Computed values

When LiIrB (Fddd) is calculated with r2SCAN, the plasma frequency is 2.14 eV, the rms Fermi velocity is 4.97 ×10⁵ m/s, the resistivity times mean free path is 55.4 ×10⁻¹⁶ Ω m², the lowest plasma frequency is 1.82 eV, the highest plasma frequency is 2.52 eV and the resistivity times mean free path along best axis is 42.2 ×10⁻¹⁶ Ω m². When YZnGa (P63/mmc) is calculated with r2SCAN, the field gradient Vzz (Ga) is 4.29 ×10²¹ V/m², the field gradient's asymmetry (Ga) is 0.00, the quadrupole coupling size (Ga) is 17.7 MHz and the highest NQR line (Ga) is 8.87 MHz. When Ba3SrPd8 (R3m) is calculated with r2SCAN, the plasma frequency is 2.19 eV, the rms Fermi velocity is 3.48 ×10⁵ m/s, the resistivity times mean free path is 44.9 ×10⁻¹⁶ Ω m², the lowest plasma frequency is 2.15 eV, the highest plasma frequency is 2.27 eV and the resistivity times mean free path along best axis is 39.8 ×10⁻¹⁶ Ω m². When BaPdAs (P2_13) is calculated with r²SCAN+rVV10, the elastic constant (C11) is 83.9 GPa, the elastic constant (C12) is 60.4 GPa and the elastic constant (C44) is 29.2 GPa.